formula	theory	bandgap Stark shift [meV]	gate voltage [V]	capacitance-equivalent oxide thickness [nm]
Cl|Ge2Si2|NC at −2% strain with 25×10¹² holes per cm²	Quantum ESPRESSO (PBE, charged gate)	120	-2.72	1.48
Br|Si1Ge3Si1|Br at +2% strain with 20×10¹² electrons per cm²	VASP (PBE, rigid bands)	-35	1.49	1.61